| Compound | Symmetry | Method | Remark | Formation energy referenced to the P6/mmm phases of LaNi<sub>5</sub> and LaCo<sub>5</sub> [meV atom⁻¹] |
|---|---|---|---|---|
| LaCoNi<sub>4</sub> | Cmmm | r2SCAN | doubtful: it includes the strain energy of another functional's geometry | 5.495 |